DFT results

Ti3CuZn2 [P4mm] by DFT (LDA) → net magnetic moment μ 0.00 Bohr magnetons per atom
IrNb₂Ta [P4₂/mmc, #131] by DFT-r2SCAN → phonon-limited in-plane resistivity ρab at room temperature 24.29 micro-ohm cm, phonon-limited resistivity along the c axis at room temperature 24.81 micro-ohm cm, EPC constant λ 0.354, electronic MFP λe (T = 300 K) 6.880 nm
F₆SiZn [R3̄, #148] by HSE03 → calculated direct gap Eg,dir 8.268 eV
CoIrGe2 [Pmn21] by DFT-r2SCAN → density of states within about 0.2 eV of the Fermi energy 0.700 states/eV per atom